polar orthorhombic (Pca21) HfO2 with Y on 12.5% of the cation sites and compensating vacancies on 3.12% of the O sites, with the dopants filling adjacent cation planes in turn, normal to the polar phase's b axis, stress-free, Hf28Y4O62 cell, uniform polarization reversal through the tetragonal structure
functional: HSE06 on r²SCAN+rVV10 geometries
remark: not checked against measurements; the tetragonal structure is distorted; the reversed state isn't stable
ΔE‡ to reach the t phase: 54.8 meV per formula unit